DFT results

With r2SCAN meta-GGA, we obtain for PdTb4Zn3 [P4/mmm] a bulk modulus of 72 GPa.

Calculations on Mg2OSc6 [Fm-3m] with r2SCAN meta-GGA yield a shear modulus of 44 GPa and a Young's modulus of 107 GPa.

With r2SCAN meta-GGA, we obtain for Ge3Nb5 [I4/mcm] a formation energy of -0.56 eV per atom.

Calculations on AlN2Ti [R-3m] with DFT-LDA yield a formation energy of -1.75 eV per atom.

Calculations on a (10-11)-oriented surface of GaLa2Rh3 [R-3m] with RPBE yield an adsorption energy of CO by RPBE of -2.16 eV.

Calculations on Ba5CaIr4O18 [P1] with HSE06 hybrid DFT yield a calculated least direct gap of 2.21 eV.

Calculations on InKSe2 [Fdd2] with r2SCAN+rVV10 yield a formation energy of -1.07 eV per atom.

Calculations on Ta5MnRu6 [Immm] with r2SCAN meta-GGA yield a density of 14.03 g/cm³, an energy above competing phases of 31 meV/atom, a cohesive energy of 7.14 eV/atom and a states at Fermi level of 0.73 per eV per atom.

With r2SCAN+D4, we obtain for Cl2S2V [P-1] a formation energy of -1.07 eV per atom.

With r2SCAN meta-GGA, we obtain for LaNiSi2 [Cmcm] a bulk modulus of 115 GPa.

With r2SCAN+rVV10, we obtain for BiTeSe4 [P2/m] a magnetic moment of 0.00 μB per atom.

With r2SCAN meta-GGA, we obtain for Ta4AlC3 [P63/mmc] a share of the equilibrium shape on {0001} of 19 %.

Calculations on the (20-21) surface of RbNi2Al9 [P6/mmm] (no spin) with r2SCAN meta-GGA yield a surface energy of 1.04 J/m².

With r2SCAN meta-GGA, we obtain for TiTa2Fe8Al [R3m] a bulk modulus of 171 GPa.

With r2SCAN meta-GGA, we obtain for Sr2CaWO6 [P21/c] a density of 5.93 g/cm³, an energy above competing phases of -38 meV/atom and a cohesive energy of 6.13 eV/atom.

Calculations on a neutral Sb vacancy defect (Vac_Sb) in Ca2S5Sb2 [P2_1/c] (at the Sb-rich extreme) with r2SCAN+rVV10 yield a formation energy of 2.71 eV.

Calculations on a neutral O vacancy in BaTeO4 [P21/c] (O-rich) with r2SCAN meta-GGA yield a formation energy of 2.02 eV.

With r2SCAN meta-GGA, we obtain for a neutral N vacancy defect (Vac_N) in N2SiTi4 [Cmcm] (at the N-rich extreme) a formation energy of 4.02 eV.

With r2SCAN meta-GGA, we obtain for CuPtZn2 [Pmmn] a magnetic moment of 0.00 μB per atom.

Calculations on the (310) surface of HgZn3Se4 [P-43m] with r2SCAN+rVV10 (remark: perhaps lowered by a distortion) yield a surface energy of 0.56 J/m².

Calculations on AlCoGa [Pnma] with r2SCAN meta-GGA yield a density of 5.87 g/cm³, an energy above competing phases of 95 meV/atom, a cohesive energy of 3.98 eV/atom and a states at Fermi level of 0.44 per eV per atom.

Calculations on BaO6SrTi2 [P4/mmm] with HSE06 hybrid DFT yield a magnetic moment of 0.00 μB per atom.

Calculations on NbPd2Pt [I4/mmm] with r2SCAN meta-GGA yield a calculated band gap of 0.00 eV.

With HSE06 hybrid DFT, we obtain for BeCd7Cu16S32Si8 [Cm] a formation energy of -0.66 eV per atom.